Computed values

N_O with an additional H near the a-SiO2/a-InGaZnO4 interface, model 2, in the amorphous InGaZnO4, 6.4 Å away from interface 1; TASK (remark: one site in one model; shallow levels aren't counted; includes a wider rearrangement of the stack; its depth differs with its charge); stable charge state at the a-InGaZnO4 VBM 5 e; q(EF = E_CBM), a-InGaZnO4 0.00 e
indium substituting for hafnium near the interface of amorphous HfO2 on amorphous InGaZnO4, z = 0.4 Å into a-HfO2 (z = 0 at interface 1), bonding neighbors: 6 O; HISS (remark: one site in one model; shallow levels aren't counted; includes a wider rearrangement of the stack); stable charge state at the a-InGaZnO4 VBM 1 e; q(EF = E_CBM), a-InGaZnO4 -1 e
V_O–N complex near the a-Al2O3/a-InGaZnO4 interface, in the amorphous InGaZnO4, 6.6 Å away from interface 2; TASK (remark: one site in one model; shallow levels aren't counted; the defect moves or rebonds away from this site; includes a wider rearrangement of the stack; a more oxidized form may be more stable); stable charge state at the a-InGaZnO4 VBM 5 e; q(EF = E_CBM), a-InGaZnO4 -1 e